Simulation summary

Calculations on antipolar orthorhombic (Pbca) HfO2 with Ba on 6.25% of the cation sites and compensating vacancies on 3.12% of the O sites (clamped to the polar phase's (001) plane at -2% biaxial strain, in its own lowest orientation, one quasi-random Hf30Ba2O62 cell) with DFT-PBEsol (remark: not checked against measurements) yield an energy relative to the polar Pca21 film of -51.6 meV per formula unit.
Calculations on Be-doped monoclinic Hf0.5Zr0.5O2 (P21/c) with Be on 3.12% of cation sites and charge-compensating vacancies on 1.56% of O sites (clamped to the polar phase's (111) plane at 0% biaxial strain, in its own lowest orientation, one quasi-random Zr16Hf15BeO63 cell) with DFT (LDA) (remark: not checked against measurements; the monoclinic phase is strongly distorted) yield an energy relative to the polar Pca21 film of 47.5 meV per formula unit.
Calculations on Y-doped antipolar orthorhombic Pbca HfO2 with 6.25% Y on the cation sites and 1.56% charge-compensating O vacancies on the O sites (clamped to the polar phase's (111) plane at 0% biaxial strain, in its own lowest orientation, one quasi-random Hf30Y2O63 cell) with DFT-r2SCAN (remark: not checked against measurements) yield an energy relative to the polar Pca21 film of -12.0 meV per formula unit.
With DFT (LDA), we obtain for Pca2₁ HfO2 with 3.12% Be on cation sites, compensated by vacancies on 1.56% of O sites (clamped to the polar phase's (001) plane at +2% biaxial strain, in its own lowest orientation, one quasi-random Hf31BeO63 cell) (remark: not checked against measurements) an energy relative to the polar Pca21 film of -3.2 meV per formula unit.
Calculations on the tetragonal (P42/nmc) phase of ZrO2 doped with Er on 6.25% of cation sites, with 1.56% of the O sites vacant for charge compensation (clamped to the polar phase's (001) plane at +2% biaxial strain, in its own lowest orientation, one quasi-random Zr30Er2O63 cell) with r2SCAN+rVV10 (remark: this method missed its lab check; the tetragonal cell is distorted, and is tetragonal only on average) yield an energy relative to the polar Pca21 film of 10.4 meV per formula unit.
Calculations on Sn-substituted Pca2₁ ZrO2, 6.25% of cation sites (clamped to the polar phase's (111) plane at +2% biaxial strain, in its own lowest orientation, one quasi-random Zr30Sn2O64 cell) with r2SCAN+rVV10 (remark: not checked against measurements) yield an energy relative to the polar Pca21 film of 0.0 meV per formula unit.
With HSE06 on r2SCAN+rVV10 geometries, we obtain for antipolar orthorhombic (Pbca) Hf0.5Zr0.5O2 with Ba on 3.12% of the cation sites and compensating vacancies on 1.56% of the O sites (clamped to the polar phase's (111) plane at 0% biaxial strain, in its own lowest orientation, one quasi-random Zr16Hf15BaO63 cell) (remark: not checked against measurements) an energy relative to the polar Pca21 film of -12.8 meV per formula unit.
With DFT-PBEsol, we obtain for Sc-doped antipolar orthorhombic Pbca ZrO2 with 12.5% Sc on the cation sites and 3.12% charge-compensating O vacancies on the O sites (clamped to the polar phase's (001) plane at +2% biaxial strain, in its own lowest orientation, one quasi-random Zr28Sc4O62 cell) (remark: not checked against measurements; the polar phase is strongly distorted) an energy relative to the polar Pca21 film of -11.0 meV per formula unit.
With DFT-PBEsol, we obtain for Pca2₁ ZrO2 with 6.25% Nd on cation sites, compensated by vacancies on 1.56% of O sites (clamped to the polar phase's (001) plane at 0% biaxial strain, in its own lowest orientation, one quasi-random Zr30Nd2O63 cell) (remark: not checked against measurements) an energy relative to the polar Pca21 film of 0.0 meV per formula unit.
Calculations on tetragonal (P42/nmc) HfO2 with Gd on 6.25% of the cation sites and compensating vacancies on 1.56% of the O sites (clamped to the polar phase's (111) plane at 0% biaxial strain, in its own lowest orientation, one quasi-random Hf30Gd2O63 cell) with DFT (LDA) (remark: the same calculation in r2SCAN+rVV10 missed its lab check; the tetragonal cell is distorted, and is tetragonal only on average) yield an energy relative to the polar Pca21 film of 27.2 meV per formula unit.
With DFT-PBEsol, we obtain for antipolar orthorhombic (Pbca) ZrO2 with La on 6.25% of the cation sites and compensating vacancies on 1.56% of the O sites (clamped to the polar phase's (111) plane at -2% biaxial strain, in its own lowest orientation, one quasi-random Zr30La2O63 cell) (remark: not checked against measurements) an energy relative to the polar Pca21 film of -0.8 meV per formula unit.
With DFT-r2SCAN, we obtain for antipolar orthorhombic (Pbca) ZrO2 with Gd on 12.5% of the cation sites and compensating vacancies on 3.12% of the O sites (clamped to the polar phase's (001) plane at +2% biaxial strain, in its own lowest orientation, one quasi-random Zr28Gd4O62 cell) (remark: not checked against measurements; a more distorted form of the stress-free polar phase is lower) an energy relative to the polar Pca21 film of -22.2 meV per formula unit.
Calculations on the tetragonal (P42/nmc) phase of HfO2 doped with Ca on 6.25% of cation sites, with 3.12% of the O sites vacant for charge compensation (clamped to the polar phase's (001) plane at +2% biaxial strain, in its own lowest orientation, one quasi-random Hf30Ca2O62 cell) with DFT-r2SCAN (remark: the same calculation in r2SCAN+rVV10 missed its lab check; the tetragonal cell is distorted, and is tetragonal only on average) yield an energy relative to the polar Pca21 film of 6.3 meV per formula unit.
Calculations on antipolar orthorhombic Pbca ZrO2 with an uncompensated oxygen-vacancy concentration of 1.56% of O sites (clamped to the polar phase's (111) plane at -2% biaxial strain, in its own lowest orientation, Zr32O63 cell) with DFT-r2SCAN (remark: not checked against measurements) yield an energy relative to the polar Pca21 film of -18.1 meV per formula unit.
With r2SCAN+rVV10, we obtain for the tetragonal (P42/nmc) phase of HfO2 doped with Sr on 6.25% of cation sites, with 3.12% of the O sites vacant for charge compensation (clamped to the polar phase's (111) plane at 0% biaxial strain, in its own lowest orientation, one quasi-random Hf30Sr2O62 cell) (remark: this method missed its lab check; the tetragonal cell is distorted, and is tetragonal only on average) an energy relative to the polar Pca21 film of -14.9 meV per formula unit.
Calculations on m-phase HfO2 (P21/c) containing lanthanum at 6.25% and tantalum at 6.25% of all cations (clamped to the polar phase's (001) plane at 0% biaxial strain, in its own lowest orientation, one quasi-random Hf28La2Ta2O64 cell) with r2SCAN+rVV10 (remark: not checked against measurements) yield an energy relative to the polar Pca21 film of -18.6 meV per formula unit.